First-principles data

Cs2MgBr2Cl2 in I4/mmm by hybrid DFT (HSE06) => Hill shear modulus 8.03 GPa, Hill-averaged Young's modulus 20.74 GPa, C11 32.26 GPa, C12 13.97 GPa, C13 8.12 GPa, C33 26.56 GPa
Ta4NbFe in C2/m by PET-OMat-S (machine-learned potential) => volume per atom 17.0 Å3/atom
La2C2N4ClF in Pm by optPBE-vdW (remark: doubtful: the cell and its end members may not have kept one structure) => mixing energy relative to LaCN2F and LaCN2Cl in the P21/m structure 38.23 meV per atom
lanthanum orthoantimonate in I41/a by MACE-MPA-0 (machine-learned potential) => bulk modulus B 116 GPa
YCo2B2C in I4/mmm by DFT (PBEsol) => near-Fermi-level density of states (DOS, window half-width ≈ 0.4 eV) 0.799 states/eV per atom
BaCuPS4 in I-4 by AM05 (remark: doubtful) => directionally averaged hole effective mass (harmonic mean) 2.612 m0
FrLuS2 in R-3m by DFT (PBEsol) => bulk modulus B 48 GPa
Cs2OsO2Cl4 in I4/mmm, S substituting for Cl, 6.25% S by hybrid DFT (HSE06) => length of lattice vector a 7.379 Å, c 10.17 Å, ⟨dNN⟩ at the dopant site 2.190 Å, relative variation of the volume per atom 0.521 %
CoAl5 in P-3m1, (10-10) surface, 9.7 Å film by DFT (r2SCAN) => near-Fermi-level density of states (DOS, window half-width ≈ 0.2 eV) 0.484 states/eV per atom, degree of spin polarisation around EF -23.62 %, highest spin magnetic moment among all atomic sites 1.557 Bohr magnetons
Hf3Zr3FeSn2 in P-62m by hybrid DFT (HSE06) => near-Fermi-level density of states (DOS, window half-width ≈ 0.4 eV) 0.638 states/eV per atom, mixing energy relative to Zr6FeSn2 and Hf6FeSn2 in the P-62m structure 29.42 meV per atom
MoPt5 in P-62m by DFT (PBEsol) => lowest zone-centre optic mode frequency (negative when imaginary) 77.76 1/cm
Hf3Pt2S3Se7 in P3m1, neutral Hf monovacancy (V_{Hf}) (site 1 of 3), 45 atoms per supercell by r2SCAN+D3(BJ) => mean outward NN displacement Δr around the defect -0.051 Å, largest host-atom relaxation distance 0.306 Å
NiCuSb2 in P-3m1, (10-10) surface, 10.5 Å film by DFT (r2SCAN) => surface energy per unit area 0.73 J/m2
Cu3Sn in P63/mmc, Al substituting for Cu, 1 in 18 by rev-vdW-DF2 => near-Fermi-level density of states (DOS, window half-width ≈ 0.4 eV) 0.245 states/eV per atom
baddeleyite-type titanium dioxide, Te on the Ti site (Te_{Ti}), site fraction 1/16 by DFT (r2SCAN) (remark: doubtful: two programs disagree under PBEsol) => energy of substitution 8.11 eV
GdPtP(11-20) slab in P-6m2, 10.3-Å-thick slab by hybrid DFT (HSE06) => workfunction 4.01 eV
AgHS in Aem2, two-dimensional (2D) nanosheet, 2 layers thick by HSE06+D3 => ionization potential 6.09 eV
Hf2ZrTiTe8, neutral Hf monovacancy (V_{Hf}) in a sheet, 36 atoms per supercell by hybrid DFT (HSE06) => workfunction 5.51 eV
YCoRuGe2(100) slab in I-4m2, 8.1-Å-thick slab by DFT (r2SCAN) => near-Fermi-level density of states (DOS, window half-width ≈ 0.2 eV) 0.683 states/eV per atom
ScAg2Zn in P4mm, (110) surface, 9.4 Å film by hybrid DFT (HSE06) => workfunction 3.86 eV
AgSnBi in I4mm by OFR2 (remark: doubtful) => ⟨vF⟩ 7.893 10⁵ m/s
Rh5Cu(010) slab in C2/m, 7.5-Å-thick slab by hybrid DFT (HSE06) => workfunction 5.13 eV
TaSnSe2 in P63/mmc, neutral B interstitial, 32-atom cell, from the pure elements by optB86b-vdW (remark: doubtful: it includes the strain energy of another functional's geometry) => defect formation enthalpy ΔHf 2.21 eV
YAl2In3Te6 in C2/m by optB86b-vdW (remark: doubtful: it includes the strain energy of another functional's geometry) => heat of formation -0.51 eV per atom